Compound, Space group, System, Method, Remark, "E_f − E_f,min for Cl sites, Cu-rich limit bounded by zero native defect formation energy [eV]"
Cu2Al3 intermetallic, P-3m1, off-center Cl on Cu's site, RPBE, "not checked against measurements; a lower pair with a displaced host atom isn't counted; only metastable, as the same atoms are lower as a pair", 0.10